Hf2GeSi3N8 (#6) | DFT-PBE (remark: doubtful: it includes the strain energy of another functional's geometry) | energy of mixing from Ge3Si3N8 and Hf3Si3N8 in the Pm structure: -12.36 meV/atom